First-principles data

Task: estimate the DFT-r2SCAN result for Mg₃Rh₂In₂ (space group R-3m, No. 166).
Answer: real part of the dielectric function at 633 nm -1.0 and imaginary dielectric function ε_2(633 nm) 13

Q: What does DFT-r2SCAN give for CuGa₄ (space group Cmcm, No. 63)?
A: The K_0 is 75 GPa.

Task: estimate the DFT-r2SCAN result for Sc₂Pt₉Ga (space group P4/mmm, No. 123).
Answer: mean Bader effective charge Q_B of Sc 1.72 e, mean Bader effective charge Q_B of Pt -0.49 e and mean Bader effective charge Q_B of Ga 0.97 e

Task: estimate the DFT-r2SCAN result for Pd8Ga2Ge (space group C2/m).
Answer: spectral reflectance R(λ) at 450 nm 50 %, spectral reflectance R(λ) at 550 nm 56 %, spectral reflectance R(λ) at 633 nm 59 % and spectral reflectance R(λ) at 650 nm 59 %

Q: What does DFT-r2SCAN give for VFe2 (space group I4/mmm)?
A: The G is 96.1 GPa, the elastic modulus is 240 GPa, the ν is 0.25, the ρ_calc is 7.33 g/cm³, the incompressibility K is 158 GPa and the elastic anisotropy (universal index) is 0.07.

Task: estimate the DFT-r2SCAN result for Ca2CoCu3Ge4 (space group P-4m2).
Answer: volume 17.1 Å^3/atom

Task: estimate the DFT-r2SCAN result for Rb2SOF4 (space group Cmcm).
Answer: energy separation ΔE to the next valence band 0.00 eV

Q: What does DFT-r2SCAN give for CaAuF₆ (space group P-1, No. 2)?
A: The principal EFG component V_zz at the Ca site is 0.80 ×10²¹ V/m², the quadrupole asymmetry parameter for calcium is 0.62, the magnitude of C_Q(Ca) is 0.792 MHz and the position of the highest-frequency peak in the calcium NQR spectrum is 0.163 MHz.

Q: What does r²SCAN+rVV10 give for InTi₃S₆ (space group P-3m1, No. 164)?
A: The plasma frequency is 2.63 eV, the v_F,rms is 4.17 ×10⁵ m/s, the ρλ is 32.7 ×10⁻¹⁶ Ω m², the lowest Drude plasma frequency is 0.58 eV, the maximum Drude plasma frequency is 3.19 eV and the resistivity × MFP along the best axis is 22.4 ×10⁻¹⁶ Ω m².

Q: What does r²SCAN shifted to the HSE06 gap give for La2O2(CO3) (space group Ama2)?
A: The photon energy at which the direct absorption coefficient reaches 1 μm⁻¹ is 5.92 eV, the theoretical E_onset − E_g is 0.43 eV, the photon energy at which the direct absorption coefficient reaches 10 μm⁻¹ is 6.56 eV, the 589 nm absorption coefficient due to k-conserving transitions is 0.00 per μm and the photovoltaic efficiency limit of a 0.5 μm film from direct optical transitions is 0.0 %.

Task: estimate the DFT-r2SCAN result for Ti4MnAl3 (space group P4/mmm).
Answer: ratio of absorption cross-section to particle volume for a small sphere suspended in water at wavelengths of 400 to 700 nm 12 μm²/μm³ and ratio of absorption cross-section to particle volume for a small sphere suspended in water at wavelengths of 700 to 1350 nm 4.6 μm²/μm³

Task: estimate the DFT-r2SCAN result for NdIr₂Si₂ (space group I4/mmm, No. 139).
Answer: bare Drude plasma energy 4.40 eV, smallest eigenvalue of the unscreened plasma frequency tensor 3.74 eV, ħω of the lowest plasmon 17.09 eV, solar absorptivity of the opaque material 48 %, fraction of daylight transmitted by a 10-nm-thick film 33 % and energy width ΔE of the hyperbolic window 0.00 eV

Task: estimate the r²SCAN+rVV10 result for La₈Sb₄Te₃ (space group C2/m, No. 12).
Answer: lanthanum 5d occupation number per atom 2.1, occupied La 5d band center relative to the Fermi level -2.41 eV, lanthanum 4f occupation number per atom 0.1, occupied La 4f band center relative to the Fermi level -1.99 eV, antimony 5s occupation number per atom 1.5 and occupied Sb 5s band center relative to the Fermi level -9.18 eV

Q: What does DFT-HSE06 give for Ca(HF2)2 (space group Fddd)?
A: The theoretical E_g^dir is 10.15 eV and the theoretical band gap including spin-orbit coupling is 10.15 eV.

Q: What does r²SCAN+rVV10 give for the 121Sb Mössbauer spectrum of C20H22F6S2Sb (space group P-1)?
A: The Sb isomer shift relative to InSb is 9.89 mm/s, the quadrupole coupling eQV_zz at the Sb site is -0.42 mm/s, the principal EFG component V_zz at the Sb site is 0.95 ×10²¹ V/m² and the quadrupole asymmetry parameter for antimony is 0.86.

Task: estimate the DFT-r2SCAN result for TaCuSi (space group Pnma).
Answer: interband contribution to ε_2 at 3 eV 16 and interband contribution to ε_2 at 5 eV 11